fcc Cu Σ5(310)[001] symmetric tilt grain boundary with substitutional Ru, 40-site bicrystal (narrowest width 3.6 Å, GBs 12 Å apart) with one Ru per 0.20 nm² of GB, stretched normal to the GB plane at 0 K with the lateral cell vectors frozen | DFT-PBEsol (remark: not checked against measurements; usually a few % past an instability) | ideal tensile strength (the highest normal stress) 21.5 GPa
gallium antimonide [F-43m, cubic], tensile axis ∥ [100], all other σij = 0 | HSE06 on r²SCAN geometries (remark: the same calculation in r2SCAN missed its lab check; a rough estimate, from a coarse k-mesh) | ideal tensile strength (estimated at r2SCAN's peak strain) 14.6 GPa